We ran HSE06 on a Si dangling bond (backed by three C) with added OH near the interface of Al2O3 on 4H-SiC(0001) (0.9 Å into the 4H-SiC from interface 1, the Si face, (0001), of 4H-SiC against Al2O3) (remark: one site in one model; the site was built around H, so may be tight; a lower structure may be missing; its depth differs with its charge; not checked against measurements) and found that its passivation reaction energy (negative if exothermic) exchanging atoms with O2 molecules and H2 molecules (Fermi level at mid-gap of 4H-SiC) is -5.27 eV and its passivation reaction energy (negative if exothermic) from H2O, releasing 1/2 H2, Fermi level at mid-gap of 4H-SiC is -2.65 eV.

When the reaction Sn* + 4 F* + 3 CH3COOH(g) → Sn vacancy + SnF(CH3COO)3(g) + 3 HF(g) at a top Sn atom (originally bonded to 6 F) on SnF4(001) (1.65 nm² cell) is calculated with ωB97M-V//r2SCAN+rVV10 (remark: r2SCAN+rVV10 missed its lab check on which materials etch), the ΔE_overall per atom removed is 3.60 eV.

When a nearest-neighbor Ba_Hf–Nb_Hf pair in monoclinic hafnium oxide (charge -2, spin 1/2, about C1 symmetry, nucleus: Ba with 7 O at 2.37 to 2.59 Å, part of the defect, 3.34 Å from the atom with the most spin) is calculated with r2SCAN on HSE06 geometries (remark: the isotropic part lacks core polarization), the isotropic ¹³⁷Ba hyperfine coupling a is -3.57 MHz and the anisotropic ¹³⁷Ba hyperfine parameter b (A∥ = a + 2b) is 0.48 MHz.

When a nearest-neighbor N_O–Y_Zr pair in ordered Hf0.5Zr0.5O2 in Pc (polar orthorhombic phase, Hf and Zr in alternate (001) planes, charge +2, at a 3-fold site of O, C1 symmetry) is calculated with PBEsol at r2SCAN's lattice (remark: the structure may be metastable in r2SCAN), the average distance between the defect N atom and 2 neighboring O atoms is 1.460 Å.

We ran DD-PBE0 on HSE06 geometries on Ta_i in cubic gallium arsenide (charge +1, spin 1, about C3v symmetry, nucleus: Ta with 4 Ga at 2.52 to 2.70 Å and 6 As at 2.83 to 2.89 Å, part of the defect and with the most spin) (remark: transition-metal guests' couplings missed their lab check; much of the isotropic part may be the PAW potential's error; the PAW potential made test molecules' isotropic parts too large; the orbital term is left out, and may be large; the isotropic part lacks core polarization) and found that its isotropic hyperfine coupling constant of ¹⁸¹Ta is -180 MHz.

When the reaction Si-O + HBr → Si-Br + H-O of one molecule with one Si-O bond in MgSiO3 (amorphous) (at one 1.64 Å bond picked for a low transition state, with the attacked Si bonded to 4 O, and the leaving O to 1 Si and 2 Mg at angles of 116° and 134° to the bond, at the transition state) is calculated with r2SCAN+rVV10 (remark: a learned potential made the glass; other bonds change too; the highest of 2 saddles; a higher saddle may lie on the way), the Bader atomic charge Q of the attacked silicon centre is 3.23 e, the net Bader charge on the departing O is -1.63 e, the q_Bader(Br of the molecule) is -0.18 e and the Bader effective charge of the H atom that undergoes transfer is 0.15 e.

We ran PBEsol on in-plane Hf diffusion at the Ir(111)/TiN(111) coincidence interface (Ti-terminated TiN) (matched at 16:13 surface cells, rotated by 13.9°, TiN strained by 0.8% and 0.8%) (remark: the same calculation in r2SCAN missed its lab check; an idealized interface; metastable, as the host can rebuild around the defect) and found that its E_seg relative to the most stable bulk Ir site (negative = bound) is -0.01 eV.

When the recoil ejection of AlF from the surface of clean Al(100) + 0.8 F/nm² (kick along the outward normal to the group AlF as a whole with ligands that it shared with its neighbours, which has 8 Al-Al and 1 F-Al bonds to the surface and whose Al lies 1.16 Å below the highest atom, 1.27 nm² cell at 0 K) is calculated with r²SCAN (remark: this method missed its lab check on differences between elements' cohesive energies), the neutral AlF removal energy at frozen geometry is 2.81 eV.